Calculated properties

When CSi in P6₃/mmc, #194 is calculated with PBE+D3(BJ) (remark: doubtful: it includes the strain energy of another functional's geometry), the ΔE (vs. P63mc phase) is 745.3 meV per atom.
We ran LDA on wurtzite ZnS in P63mc (started as wurtzite) (remark: doubtful: it includes the strain energy of another functional's geometry) and found that its ΔE (vs. P63mc phase) is 2.60 meV per atom.
When WN in P63/mmc is calculated with r2SCAN (remark: doubtful: it includes the strain energy of another functional's geometry), the ΔE (vs. P63mc phase) is -8.67 meV per atom.